Calculated properties

* hydrogen-passivated Si(100)-2×1 surface with one hydrogen atom on each dimer atom, etch step (*Si)2(*SiH)SnF + HF(g) + H2O(g) → (*Si)2SnF2 + *SiH2 + H2O(g) (HF breaking the Sn-Si dimer bond, with H2O as the proton's relay; Sn in place of the reacting Si atom), simulation box with 1.18 nm² in-plane area: r2SCAN+rVV10 (remark: its k-points omit Γ, so the gap may be too wide) computed thin-slab energy gap before the reaction step, taking surface states into account 1.62 eV, computed energy gap Eg of the thin slab with its surface states at the transition state 1.62 eV, computed gap between the highest occupied and lowest unoccupied levels of the thin slab, surface states included, after the step and loss of any gaseous product 1.66 eV
* (101) surface of α-cristobalite SiO2 with a single-silanol density of 4.9 nm⁻², etch step (*NH)(*O)2SiF + HF(g) + NH3(g) → (*NH)(*O)SiF2 + *OH + NH3(g) (HF breaking the Si-O back bond, with NH3 as the proton's relay; NH in place of one of the site's O neighbours), simulation box with 1.63 nm² in-plane area: HSE06-D3(BJ)//r2SCAN+rVV10 computed thin-slab energy gap before the reaction step, taking surface states into account 6.91 eV, highest occupied orbital energy of the initial slab on the absolute vacuum scale -8.25 eV, E_LUMO (slab, before reaction, vs. vacuum) -1.34 eV, computed gap between the highest occupied and lowest unoccupied levels of the thin slab, surface states included, after the step and loss of any gaseous product 6.78 eV, vacuum-referenced energy of the slab's highest occupied state after reaction and desorption of any volatile product -8.18 eV, slab LUMO energy vs. vacuum after reaction, with any gas-phase product removed -1.41 eV